Calculated properties

Compound & Space group & System & lab value & Functional & Result \\
\hline
tetragonal BaVO$_3$ & P4mm & - & - & r²SCAN+U & crystallographic density D$_x$ 6.16 g/cm^3; signed distance to the hull of all other phases (positive above) 91 meV/atom \\
AlPO4 & P-421c & - & AlPO4 (berlinite (α-quartz type), P3121): density = 2.618 g/cm³ (298 K, X-ray diffraction) & r²SCAN & crystallographic density D$_x$ 1.66 g/cm^3; signed distance to the hull of all other phases (positive above) 34 meV/atom; E$_{coh}$ 5.88 eV/atom \\
orthorhombic Ba(OH)$_2$·H$_2$O & Pmn2$_1$ & - & Ba(OH)2(H2O) (phase not stated): density = 3.743 g/cm³ (298 K) & r²SCAN+rVV10 & crystallographic density D$_x$ 3.98 g/cm^3; signed distance to the hull of all other phases (positive above) 37 meV/atom; E$_{coh}$ 4.14 eV/atom \\
hexagonal Ti$_3$Re$_3$Si$_2$B & P$\bar{6}$2m & no spin & - & r²SCAN & crystallographic density D$_x$ 10.61 g/cm^3; E$_{coh}$ 6.58 eV/atom; Fermi-level density of states 0.53 per eV per atom \\
Rb2MoBr4 & P4/mmm & - & - & r²SCAN+U & crystallographic density D$_x$ 3.56 g/cm^3; signed distance to the hull of all other phases (positive above) 53 meV/atom \\
B2P & R32 & - & - & PBE & crystallographic density D$_x$ 2.67 g/cm^3; signed distance to the hull of all other phases (positive above) 345 meV/atom; E$_{coh}$ 5.35 eV/atom; Fermi-level density of states 0.00 per eV per atom \\
tetragonal protactinium(V) fluoride (PaF$_5$) & I422 & - & PaF5 (tetragonal, I-42d): density = 6.28 g/cm³ & r²SCAN+rVV10 & crystallographic density D$_x$ 8.11 g/cm^3; signed distance to the hull of all other phases (positive above) 83 meV/atom; E$_{coh}$ 5.79 eV/atom \\
Ba2LuNbO6 & Fm-3m & - & - & PBE & crystallographic density D$_x$ 7.05 g/cm^3; signed distance to the hull of all other phases (positive above) -49 meV/atom; E$_{coh}$ 6.46 eV/atom \\
orthorhombic Au$_2$In & Pnma & no spin & - & r²SCAN & crystallographic density D$_x$ 14.46 g/cm^3; E$_{coh}$ 3.26 eV/atom; Fermi-level density of states 0.27 per eV per atom \\
orthorhombic PbCdSe$_2$ & Pnma & - & - & r²SCAN+rVV10 & crystallographic density D$_x$ 6.85 g/cm^3; E$_{coh}$ 3.10 eV/atom \\
calcium magnesium orthosilicate olivine & - & - & density = 3.15 g/cm³ (monticellite, specific gravity of mineral) & r²SCAN & crystallographic density D$_x$ 3.06 g/cm^3; signed distance to the hull of all other phases (positive above) -14 meV/atom; E$_{coh}$ 6.05 eV/atom \\
monoclinic LaBiSb$_4$ & C2/m & - & - & r²SCAN & crystallographic density D$_x$ 7.18 g/cm^3; signed distance to the hull of all other phases (positive above) 26 meV/atom; E$_{coh}$ 3.23 eV/atom; Fermi-level density of states 0.21 per eV per atom \\
monoclinic KLiCd$_3$O$_4$ & Cm & - & - & r²SCAN & crystallographic density D$_x$ 5.49 g/cm^3; signed distance to the hull of all other phases (positive above) 1 meV/atom; E$_{coh}$ 3.28 eV/atom \\
orthorhombic RuSiS & Pmn2$_1$ & - & - & r²SCAN & crystallographic density D$_x$ 5.89 g/cm^3; signed distance to the hull of all other phases (positive above) 143 meV/atom; E$_{coh}$ 5.19 eV/atom \\
orthorhombic Na$_2$BeSiO$_4$ & Pmn2$_1$ & - & - & r²SCAN & crystallographic density D$_x$ 2.85 g/cm^3; signed distance to the hull of all other phases (positive above) 93 meV/atom; E$_{coh}$ 5.33 eV/atom \\
monoclinic Na$_3$Ba$_2$V$_2$Se$_8$ & P2 & - & - & r²SCAN & crystallographic density D$_x$ 3.97 g/cm^3; E$_{coh}$ 3.81 eV/atom; Fermi-level density of states 0.06 per eV per atom \\
NaGeOsO5 & C2/c & - & - & r²SCAN & crystallographic density D$_x$ 6.27 g/cm^3; signed distance to the hull of all other phases (positive above) -2 meV/atom; E$_{coh}$ 5.00 eV/atom \\
1T-manganese disulphide & - & - & MnS2 (Pa-3): density = 3.46 g/cm³ & r²SCAN & crystallographic density D$_x$ 3.38 g/cm^3; signed distance to the hull of all other phases (positive above) -35 meV/atom; E$_{coh}$ 3.83 eV/atom \\
trigonal Cs$_7$FeO$_2$ & P3 & - & - & r²SCAN & crystallographic density D$_x$ 2.04 g/cm^3; signed distance to the hull of all other phases (positive above) 54 meV/atom; E$_{coh}$ 2.19 eV/atom; Fermi-level density of states 0.63 per eV per atom \\
trigonal Y$_4$As$_2$Te$_3$ & P$\bar{3}$m1 & - & - & r²SCAN+rVV10 & crystallographic density D$_x$ 5.52 g/cm^3; signed distance to the hull of all other phases (positive above) 102 meV/atom; E$_{coh}$ 5.09 eV/atom \\
Li4OsO5 & I4/m & - & - & r²SCAN & crystallographic density D$_x$ 5.78 g/cm^3; E$_{coh}$ 4.68 eV/atom \\
KVMoO6 & P1 & - & - & r²SCAN+rVV10 & crystallographic density D$_x$ 3.62 g/cm^3; signed distance to the hull of all other phases (positive above) 43 meV/atom; E$_{coh}$ 5.55 eV/atom \\
orthorhombic GdCu$_5$In & Pnma & - & - & r²SCAN & crystallographic density D$_x$ 9.12 g/cm^3; signed distance to the hull of all other phases (positive above) 6 meV/atom; E$_{coh}$ 3.93 eV/atom; Fermi-level density of states 0.53 per eV per atom \\
monoclinic Rb$_2$Ba$_4$S$_5$ & P2/m & - & - & r²SCAN+rVV10 & crystallographic density D$_x$ 3.62 g/cm^3; E$_{coh}$ 4.39 eV/atom \\